Ca4Cu4SSe4Te in P-1
functional: PBEsol0
theoretical band gap: 2.4 eV